Calculated properties

Calculations on Cl₆CsLiTe (P312) with r2SCAN+D3(BJ)-ATM+SOC yield an effective mass of electrons of 2.41 m_0.
With hybrid DFT (HSE06), we obtain for VAu7Cu8 (C2/m) (far pair) a DOS near E_F (about ±0.4 eV) of 0.250 states/eV per atom, a spin polarisation near the Fermi level of -4.89 %, a total spin magnetic moment of the cell of 5.374 μ_B and a maximum spin magnetic moment on a single atom of 2.450 μ_B.
Calculations on Ge substituting for W in W2B (I4/mcm) (1 in 16) with DFT-PBEsol yield a DOS near E_F (about ±0.4 eV) of 0.499 states/eV per atom.
With DFT-PBEsol, we obtain for a two-dimensional crystal of nickel diselenide a unit-cell edge length a of 3.486 Å and a vertical distance between the top and bottom atoms of 2.447 Å.
Calculations on HgSSeZn (R3m) with DFT (r2SCAN) yield a unit-cell edge length a of 4.054 Å, a c-axis length of 20.46 Å, a theoretical density of 6.452 g/cc, a mean NN distance of 2.455 Å and a shortest nearest-neighbor distance of 2.430 Å.
Calculations on a neutral Sc-on-Zr antisite (site 2 of 4) in ScHfZr6 (Amm2) (32-atom cell) with hybrid DFT (HSE06) yield a DOS near E_F (about ±0.4 eV) of 0.596 states/eV per atom.
With DFT (LDA), we obtain for thallium lead bromide (TlPbBr₃) (Cmcm) a calculated smallest valence-to-conduction band gap at the same k-point of 2.365 eV.
With DFT-PBEsol, we obtain for the (100) surface plane of strontium chromium manganese fluoride (SrCrMn₂F₈) (Cmmm) (10.5 Å thick film) (remark: not the ground state) a maximum spin magnetic moment on a single atom of 4.353 μ_B.